First-principles data

* SnCr2NiO6 [R3, no. 146]: r2SCAN meta-GGA electron band mass 2.01 m_0
* Ba4Si2N4Br2ICl [P1], on the lattice of Ba4C2N4Br2ICl: r2SCAN meta-GGA electron band mass 0.49 m_0
* Sr2TeSe2 [I4/mmm, no. 139]: SG4 electron band mass 0.30 m_0
* C2H6Hg [P21/c, no. 14], on the lattice of C2H6Zn: r2SCAN+D3(BJ) (remark: doubtful) electron band mass 0.95 m_0
* Ac4SiGeI4 [P2/m], +2.4% biaxial strain in the (001) plane, other dimensions held: rev-vdW-DF2 (remark: doubtful) electron band mass 0.38 m_0
* Al4ScN5 [Immm, no. 71]: HSE06 hybrid DFT electron band mass 0.50 m_0
* C4H7I2NS2 [Cc, no. 9], at 2.5 GPa: DFT-LDA (remark: doubtful) electron band mass 7.05 m_0
* CaY2ZrO6 [R3]: LAK electron band mass 0.78 m_0
* NbNa3O8 [I-42m, no. 121]: r2SCAN meta-GGA electron band mass 2.47 m_0
* C2H8BrN [C2/m, no. 12]: r2SCAN+D3(BJ) electron band mass 0.92 m_0
* AlAsO4 [C2221], -1% biaxial strain in the (001) plane: HSE06 hybrid DFT electron band mass 0.52 m_0
* Ag2BaSiS3Se [Cmc21, no. 36]: DFT (PBEsol) electron band mass 0.20 m_0
* HfTiNi2Si2 [R3m], -0.5% biaxial strain in the (0001) plane: r2SCAN meta-GGA electron band mass 0.78 m_0
* C6H12N2O8 [P-1, no. 2]: rVV10 (remark: doubtful) electron band mass 5.51 m_0
* C6H2B2F2Se4 [P-1, no. 2]: r2SCAN+D3(BJ)-ATM (remark: doubtful) electron band mass 1.17 m_0
* GaPtZrLi [F-43m, no. 216]: DFT-LDA electron band mass 2.15 m_0